When double perovskite LiSr2ReO6 [Fm-3m, no. 225] is calculated with PBEsol, the Voigt-Reuss-Hill Poisson ratio ν_VRH is 0.262, the polycrystalline longitudinal sound velocity is 5.295 km/s, the transverse sound velocity vt of the polycrystalline aggregate is 3.007 km/s and the Debye temperature derived from elastic moduli is 436.0 K.
We ran PBE on TiTaRu2 [Fm-3m, no. 225] and found that its orientationally averaged unscreened plasma frequency is 4.877 eV, its orientationally averaged ρλ figure of merit is 9.687 10⁻¹⁶ Ω m², its Voigt-Reuss-Hill Poisson ratio ν_VRH is 0.357, its polycrystalline longitudinal sound velocity is 5.340 km/s, its transverse sound velocity vt of the polycrystalline aggregate is 2.515 km/s and its Debye temperature derived from elastic moduli is 339.3 K.
When CoZnSiO4 [Imma, no. 74] (biaxially strained by +2% in the (100) plane, cell otherwise fixed) is calculated with rigid-ion Morse (force field), the strain energy per atom is 9.835 meV per atom and the avg. in-plane stress (+ = tension) is 7.555 GPa.
We ran PBEsol on SnTiSi2O8 [I-4m2] and found that its bulk elastic modulus is 221 GPa.
When Ta2Ru2IrCo3 [C2/m] (+1.5% biaxial strain in the (001) plane) is calculated with PET-MAD-S 1.6 (machine-learned potential), the strain energy per atom is 9.926 meV per atom and the avg. in-plane stress (+ = tension) is 7.647 GPa.
When SnMoS2Se2 [Cm, no. 8] is calculated with rVV10, the E_f is -0.42 eV/atom.
We ran PBE on PdNi3Si2 [P-3m1, no. 164] and found that its D_calc is 7.876 g/cm3, its average distance from each atom to its closest neighbor is 2.389 Å, its cell parameter a is 3.947 Å, its cell length c is 5.291 Å and its mean bond length between the Pd site and its 14 nearest neighbours is 2.686 Å.
We ran PET-OMAD-S (machine-learned potential) on MoCrO6 [Amm2, no. 38] (+2.4% (001) biaxial strain) and found that its strain energy per atom is 8.864 meV per atom and its avg. in-plane stress (+ = tension) is 4.366 GPa.